- underdense amorphous InGaZnO4 of density 5.24 g/cm³, O atom (bonded to 2 In, 1 Ga and 1 Zn at 1.93 to 2.28 Å), defect-free, quenched sample 4: HSE06 on r2SCAN geometries (remark: such values missed their lab check; a learned potential made the glass) electric quadrupole coupling constant C_Q of the O-17 nucleus -1.77 MHz
- amorphous indium gallium zinc oxide with an atomic ratio of In:Ga:Zn = 1:4:1, O atom (bonded to 4 Ga; 3.02 Å from the defect) at interstitial H (charge +1; as a hydroxyl; nearest metals Ga at 2.4 Å, Ga at 2.5 Å, Ga at 2.6 Å, Ga at 2.6 Å and In at 2.7 Å): DFT (r2SCAN) (remark: such values missed their lab check; a learned potential made the glass) electric quadrupole coupling constant C_Q of the O-17 nucleus -2.46 MHz, quadrupolar asymmetry parameter ηQ 0.18